First-principles data

Within r2SCAN+rVV10, the band of the rock of CH3 bonded to Ru and Si (the 2nd highest in wavenumber of 3 such; one mode per cell) at the reacting site after the step SiHMe3 → SiMe3* + H* on uncovered (0001) face of ruthenium (in-plane cell area of 1.0 nm²) (remark: such values missed their lab check in r2SCAN+rVV10; the product may have lower forms) is found to have an ω$_{harm}$ of 768 cm^-1.
S on C's site next to interstitial C in 4H-SiC (P63mc) (on the hexagonal site of C, net spin 0 μB at charge +2 and 1 μB at charge +1) was studied in HISS + one-dimensional multiphonon theory with HSE06 coupling (remark: it has rearranged away from the named sites; the pair isn't bound at some charges; the carrier changes its orbital on the way; such values missed their lab check badly, and real capture can be far faster), where its direct NMP hole capture cross section, 300 K, charge state +1 equals 2.6e-20 cm².